Calculated properties

Crystal & System & Theory & Remark & Result \\
\hline
gas-phase ligand exchange Ti(N(CH3)2)3Cp + Si2H6 → TiH(N(CH3)2)2Cp + CH3N(CH3)SiH2SiH3 & - & r2SCAN-D4//ωB97X-D3(BJ) & not checked against measurements & enthalpy of activation at 298 K (singlet pathway, from separated reactants) 52.6 kJ mol⁻¹ \\
Si on Hf's site near the interface of monoclinic HfO2(001) on amorphous SiO2 & 3.9 Å into the monoclinic HfO$_2$ layer from interface 1, 7-fold coordinated by O & HSE06 & one site in one model & total spin magnetisation in charge state +1 1 μ_B; distance from the Si atom to its nearest bonded neighbor, O, in the +1 charge state 1.643 angstrom; IAO partial charge on Si (charge state +1) 1.72 e; highest Hirshfeld atomic spin density, on O, q = +1 0.62 μ_B \\
GaAs(110) (clean surface) & N atom (bonded to 2 C and Ti, and to Ga of the surface; one of 2 alike) of intact adsorbed Ti(NMe2)4, surface coverage 0.74 nm⁻² & PBEsol ΔSCF on r2SCAN+rVV10 geometries & not checked against measurements & ΔBE(N 1s) vs. N bonded to 2 C and Ti in Ti(NMe2)4(g) 0.74 eV \\
HCO on Me-amd-precovered Ru(10-15) (2.4 Me-amd/nm²) & 1.69 nm² cell, Me-amd: N,N'-dimethylacetamidinate & rev-vdW-DF2 & this method missed its lab check on clean surfaces; an adsorbed state may be short-lived; the clean surface's cell may differ in width & change in adsorbate binding energy from the clean surface (positive = weakened, negative = strengthened) 0.19 eV \\
aqueous cleavage of the Si-Si bond of SiF-Si at a corner of a ten-atom cage cut from silicon and capped with H, as on a (111) face (a cluster model of silicon) by water (helped by NH3) & explicit solvation by 3 further H2O, 1 mol dm⁻³ etchant, by an associative mechanism & B3LYP-D4/C-PCM & this method missed its lab check & free-energy increase ΔG at 25 °C between the two states identified by ωB97M-V as setting the barrier 54.6 kJ mol⁻¹ \\
(0001) surface of β-Si$_3$N$_4$ bearing 6.0 NH$_2$ and 6.0 NH per nm² & one impact of a neutral 25 eV Ar atom, incident along the normal, aimed at a point 0.1 Å from the highest Si atom, on a line that passes 0.52 Å from H 0.9 Å above the top and 0.98 Å from N at the top, slab at 0 K, at the moment of the greatest force on the projectile & r2SCAN & not checked against measurements; one trajectory, not a mean & potential energy V (zero for the slab at rest with the projectile far away) 15.08 eV \\
zinc blende ZnO with Na on 4.17% of the cation sites and Al on 4.17% of the cation sites & stress-free, one quasi-random Zn44Na2Al2O48 cell & PBEsol & the same calculation in HSE06 missed its lab check & calculated E$_{gap}$ (counting any defect levels) 0.46 eV \\
amorphous In-Ga-Zn oxide (In:Ga:Zn = 1:4:1) & O atom (bonded to 3 Ga; 2.50 Å from the defect) at interstitial H (charge -1; as H on metal; nearest metals Zn at 1.6 Å, Ga at 1.8 Å, Ga at 2.4 Å, Ga at 2.8 Å and Ga at 2.9 Å) & HSE06 on r2SCAN geometries & such values missed their lab check; a learned potential made the glass; usually not the lowest form at this charge; includes a lasting rearrangement of the glass & ¹⁷O quadrupole coupling C_Q (eQV_zz/h) 5.03 MHz \\